Q: What does r2SCAN + T-matrix give for the point defect B<sub>N</sub> in w-AlN (relaxed off-site B, interstitial–vacancy-like configuration, defect charge +4) (remark: not checked against measurements; the defect's scattering is probably a little low; a weak resonance can come from the cell's size)?
A: The phonon-scattering resonance frequency f<sub>res</sub> is 4.3 THz.

Task: estimate the ωB97M-V/SMD//B3LYP-D4 result for the aqueous cleavage of the Si-O bond of Si(OH)3-OH by NH2O⁻ (3 further explicit waters, etchant at 1 mol/L, associative path) (remark: this method missed its lab check).
Answer: gas-phase electronic term ΔE‡_gas of the Gibbs energy of activation at 25 °C 50.7 kJ/mol, continuum solvation component of the Gibbs free energy barrier at 25 °C 14.9 kJ/mol, vibrational zero-point term in the activation Gibbs energy at T = 25 °C -2.6 kJ/mol, thermal enthalpy correction to ΔG‡ (excluding ZPE) at 25 °C -3.5 kJ/mol and contribution of the entropy of activation to ΔG‡ at 25 °C (−TΔS‡) 10.6 kJ/mol